| Compound | Space group | Case | Method | Remark | Surface energy σ [J/m2] |
|---|---|---|---|---|---|
| (100)-oriented RbBaBr3 surface | Pmmn | 12.2 Å thick film | MACE-MPA-0 (machine-learned potential) | - | 0.2 |
| (11-20)-oriented GaAlPAs surface | P3m1 | 5.9 Å thick film | PBEsol+D3 | doubtful: it includes the strain energy of another functional's geometry | 1.0 |
| Pd2Ni3 | R-3m | (10-11) surface, 9.0 Å film | r²SCAN+rVV10 | doubtful: it includes the strain energy of another functional's geometry | 2.2 |
| (10-10)-oriented Ca3Bi2Sb surface | P63/mcm | 7.2 Å thick film | DFT-r2SCAN | - | 0.6 |
| PbZrO3 (lead(II) zirconate) | P21/c | (100) surface, 13.9 Å thick film | MACE-MPA-0 (machine-learned potential) | - | 0.4 |
| (10-10)-oriented TiCoAl surface | P-62m | 8.0 Å thick film | PET-OMat-S (machine-learned potential) | - | 1.9 |
| H2V2O5 | C2/m | (100) surface, 11.9 Å film | DFT-r2SCAN | - | 0.5 |
| Ba8Pt3Pd2 | C2/m | (110) surface, 7.6 Å film | PET-OMAD-S (machine-learned potential) | - | 0.3 |